Calculated properties

## Au2 Pd2 Ti1 in No. 12
r2SCAN results
Ti 3d contribution to N(E$_F$) in states per eV per Ti atom: 1.19
Pd 4d contribution to N(E$_F$) in states per eV per Pd atom: 0.21
Au 5d contribution to N(E$_F$) in states per eV per Au atom: 0.076

## Ga1 La1 Pd1 Pt1 in No. 164
r2SCAN results
La 5d contribution to N(E$_F$) in states per eV per La atom: 0.53
La 4f contribution to N(E$_F$) in states per eV per La atom: 0.082
Pd 4d contribution to N(E$_F$) in states per eV per Pd atom: 0.16
Pt 5d contribution to N(E$_F$) in states per eV per Pt atom: 0.15
Ga 4s contribution to N(E$_F$) in states per eV per Ga atom: 0.048
Ga 4p contribution to N(E$_F$) in states per eV per Ga atom: 0.56

## B2 Ba1 La1 O6 in No. 148
r2SCAN results
Ba 5d contribution to N(E$_F$) in states per eV per Ba atom: 0.082
La 5d contribution to N(E$_F$) in states per eV per La atom: 0.12
La 4f contribution to N(E$_F$) in states per eV per La atom: 0.084
B 2p contribution to N(E$_F$) in states per eV per B atom: 0.004
O 2p contribution to N(E$_F$) in states per eV per O atom: 0.99

## Ag4 Ba3 Mg4 in No. 71
r2SCAN results
Ba 5d contribution to N(E$_F$) in states per eV per Ba atom: 0.92
Ag 4d contribution to N(E$_F$) in states per eV per Ag atom: 0.024

## Al3 Ir1 Y10 in No. 194
r2SCAN results
Y 4d contribution to N(E$_F$) in states per eV per Y atom: 0.94
Ir 5d contribution to N(E$_F$) in states per eV per Ir atom: 0.13
Al 3p contribution to N(E$_F$) in states per eV per Al atom: 0.47

## LaBi2Cu2O4S2 in I4/mmm
r2SCAN+rVV10 results
S 3p contribution to N(E$_F$) in states per eV per S atom: 1.04

## Ag1 Co1 Hf4 in No. 123
r2SCAN results
Hf 5d contribution to N(E$_F$) in states per eV per Hf atom: 0.51
Co 3d contribution to N(E$_F$) in states per eV per Co atom: 0.41
Ag 4d contribution to N(E$_F$) in states per eV per Ag atom: 0.038

## Ni3 Se4 Sn1 in No. 5
r2SCAN results
Ni 3d contribution to N(E$_F$) in states per eV per Ni atom: 0.60
Sn 5s contribution to N(E$_F$) in states per eV per Sn atom: 0.034
Sn 5p contribution to N(E$_F$) in states per eV per Sn atom: 0.064
Se 4p contribution to N(E$_F$) in states per eV per Se atom: 0.16